First-principles data

Cr3 Fe2 O12 [#14], on the lattice of Fe2Se3O12 by r2SCAN (remark: without LO-TO splitting) => highest phonon wavenumber at q = 0 (without LO–TO splitting) 1030 1/cm
Br2 Cl4 Cs1 Rb1 [#166] by optB88-vdW => theoretical Eg (direct) 2.613 eV
Co1 Ni1 Pb2 Zr2 [#115] by MACE-MPA-0 (machine-learned potential) => bulk modulus 123 GPa
Hf1 Ni1 Si2 V2 [#166] by optB88-vdW => average DOS within approximately ±0.2 eV of the Fermi level 1.002 states/eV per atom
Ag1 In1 [#191] by MS1 => enthalpy of formation -0.05 eV per atom
Br1 Cl6 Cs2 Cu1 [#139] by HSE06 => a-axis lattice constant 7.696 Å, lattice constant c 10.98 Å, density 3.178 g/cc, average nearest-neighbor distance ⟨dNN⟩ 2.569 Å, shortest Cs–X distance (X in the first shell) 3.866 Å, longest Cs–neighbour distance in the first coordination sphere 3.903 Å
La2 O2 Y1 [#139], +2.4% uniaxial strain along [100] by PBEsol => volume 28.2 A^3/atom
Zn2Fe3Ge [R-3m], on the lattice of Mg2Fe3Ge by r2SCAN => average DOS within approximately ±0.2 eV of the Fermi level 0.753 states/eV per atom, spin polarization ratio near the Fermi energy -38.58 %, largest atomic spin magnetic moment 2.574 μB